Simulation summary

PBEsol predicts that TiSi2 (space group No. 63) (C49 structure, axes a < c < b, shear on (010) along [100], all other stresses relaxed) (remark: past the first instability in r2SCAN) has a true shear stress (at 21% shear strain) of 17.1 GPa, a true shear stress (at 22.8% shear strain) of 17.3 GPa, a true shear stress (at 23.6% shear strain) of 17.1 GPa and a true shear stress (at 24.5% shear strain) of 15.8 GPa.
HSE06 ΔSCF on r²SCAN+rVV10 geometries gives an O atom (bonded to N and Si of the surface) of adsorbed atomic O on (0001) face of beta-Si3N4 with surface densities of 6.0 nm⁻² F and 6.0 nm⁻² NH (surface concentration Γ = 0.67 nm⁻²) (remark: its lab check passed, but had no case like this; a bond of the surface opens) a core-level O 1s binding energy (from the vacuum level of the adsorbate-free surface, calibrated to one measured line) of 537.83 eV.
r2SCAN predicts that a regular near-interface Si-N bond for nitrided SiO2 on polar-face 4H-SiC (0.3 Å into the amorphous SiO2 from interface 1, the Si face, (0001), of 4H-SiC against nitrided SiO2, total charge 0, reaction: Si-N + HF → Si-F + H-N) (remark: one path at one site in one model; an end point may not be fully relaxed; more than one step, with one saddle converged; the path dips below its start; not checked against measurements) has a forward barrier of 1.22 eV.
ωB97M-V//ωB97X-D3(BJ) gives the gas-phase dissociation V(NtBu)I3⁻ → VI3 + NtBu⁻ (remark: not checked against measurements; the double hybrid and the other functionals disagree; far from the other functionals) a dissociation energy at 0 K of 6.81 eV.
r²SCAN+rVV10 gives the ligand transfer F* + TiCl4 → Cl* + TiFCl3, which hands Cl to a top Sc atom (originally bonded to 6 F) on ScF3(100) at its sixfold site (1.62 nm² cell) a Cl-Sc distance at the transition state (a bond that the reaction forms) of 2.69 Å, a Ti-F distance at the transition state (a bond that the reaction forms) of 1.80 Å, a Ti-Cl distance at the transition state (a bond that the reaction breaks) of 3.26 Å, a F-Sc distance at the transition state (a bond that the reaction breaks) of 2.29 Å and a lower bound on the transition state's imaginary frequency of 26 cm-1.
r²SCAN on r²SCAN+rVV10 geometries predicts that a Si atom (in SiH; bonded to H, and to 3 W of the surface) of the adsorbed product of the step SiH3(NiPr2) → SiH3* + NiPr2* on pristine W(110) (surface concentration Γ = 0.88 nm⁻²) (remark: the product may have lower forms) has a Bader charge of Si (ground state) of 1.01 e, a Bader charge of Si (with the core hole, counting its charge) of 0.09 e and an adsorbate's gain of Bader electrons with the core hole (which overstates the charge transfer) of 1.60.
PW6B95-D3(BJ)//ωB97X-D3(BJ) predicts that the product complex of the gas-phase ligand exchange Ta(CH3)2I3 + Al(CH3)3 → Ta(CH3)3I2 + Al(CH3)2I (singlet) (remark: not checked against measurements) has an enthalpy at 298 K relative to the separated reactants of -75.5 kJ/mol.
optB86b-vdW gives a bilayer of GaSe-type Ga2SSe (Se-Ga-Ga-S from the bottom) on HfS2 in AbC BaaB stacking (sites lettered from the bottom, anions in capitals, strained to a common lattice) (remark: not checked against measurements) a valence band maximum relative to the vacuum above of -6.273 eV and a conduction band minimum relative to the vacuum above of -5.537 eV.
transition-state theory with Eckart tunneling on ωB97M-V//ωB97X-D3(BJ) predicts that the gas-phase reaction Ru(C2H5)Cp(CO)2 + C6H5OH → Ru(OC6H5)Cp(CO)2 + C2H6 (second reactant: a molecular model of a phenolic hydroxyl; surface modeled: an oxidised carbon mask, or a resist) (remark: not checked against measurements) has a log10 of the rate constant in cm³ molecule⁻¹ s⁻¹ (100 °C, high-pressure limit) of -34.7, a log10 of the rate constant in cm³ molecule⁻¹ s⁻¹ (200 °C, high-pressure limit) of -30.8, a log10 of the rate constant in cm³ molecule⁻¹ s⁻¹ (300 °C, high-pressure limit) of -28.2 and a log10 of the rate constant in cm³ molecule⁻¹ s⁻¹ (400 °C, high-pressure limit) of -26.3.
r²SCAN+rVV10 predicts that NO adsorbed on chlorinated monoclinic HfO2(-111), with 2.3 terminal Cl and 6.9 bridging Cl per nm² (coverage 0.76 per nm², intact) (remark: not checked against measurements) has an adsorption energy (negative if bound) of -0.19 eV.
r2SCAN gives a Ga atom (bonded to 4 O; 3.09 Å from the defect) at an O vacancy (charge +2; the missing O was bonded to 3 In; nearest metals In at 2.5 Å, In at 2.6 Å, In at 2.9 Å, Ga at 3.1 Å and In at 3.2 Å) in non-crystalline In-Ga oxide of metal composition In:Ga = 3:1 (remark: such values missed their lab check; a learned potential made the glass; includes a lasting rearrangement of the glass) a quadrupole coupling C_Q of ⁷¹Ga of 25.2 MHz and a field-gradient asymmetry η of 0.49.
LC-ωPBE-D3(BJ)/SMD//B3LYP-D4 gives the reaction in which OH⁻ cleaves the Ge–N bond of GeF3-NH2, a model fragment of an oxidised germanium nitride surface, in an aqueous medium (3 added explicit waters, c(etchant) = 1 mol/L, along the associative path) (remark: this method missed its lab check) a Gibbs energy of the fourth transition state relative to the separated reactants (Ge-N breaks, 25 °C) of -80.9 kJ/mol and a Gibbs energy of the product complex relative to the separated reactants (25 °C) of -109.9 kJ/mol.
r²SCAN+rVV10 gives a T-phase (P4mm) PbZr0.5Ti0.5O3 (001) layer between two grounded Ir (001) contacts (16 cation planes thick, ending in (Zr,Ti)O2 below and PbO above, ordered alloy, fcc Ir strained to fit the film, abrupt single-domain model, polarized toward the top interface) (remark: not checked against measurements) an out-of-plane zero-field polarization of the structure in the film's middle of 86.2 μC/cm², an electric displacement field in the film's middle of 86.6 μC/cm², an out-of-plane strain in the film's middle (relative to the bulk at the same in-plane lattice) of 0.3 % and a mean out-of-plane polar cation-anion offset in the bulk of 0.42 Å.
PBEsol predicts that Mg atom migration along the coincidence-matched Rh(111)/TiN(111) heterointerface with Ti-terminated TiN (16:13 lattice match, 13.9° rotation, strains of -0.4% and -0.4% in TiN) (remark: the same calculation in r2SCAN missed its lab check; an idealized interface; metastable, as the host can rebuild around the defect) has an energy of the pair of substitutional Mg and a vacancy on Rh sites above the most stable state of Mg there of 1.45 eV.
B2GP-PLYP-D3(BJ)//ωB97X-D3(BJ) gives the gas-phase dissociative electron attachment e⁻ + Zr(OMe)4(SMe2) → Zr(OMe)3(SMe2)⁻ (as loosely held pieces) + OCH3 (remark: not checked against measurements) a thermochemical threshold energy at 0 K of 4.79 eV.
RPBE on r²SCAN geometries gives Sc migration by the vacancy mechanism in ZrSi2 (space group Cmcm) (on Zr's site, paired with a vacancy of Zr, axes c < a < b, rich limits set by the pure elements or spontaneous vacancies, ignoring other compounds) (remark: the same calculation in r2SCAN missed its lab check; diffusion in real samples may be far faster) an activation energy of diffusion with equilibrium vacancies (Zr-rich) of 7.93 eV and an activation energy of diffusion with equilibrium vacancies (Si-rich) of 6.27 eV.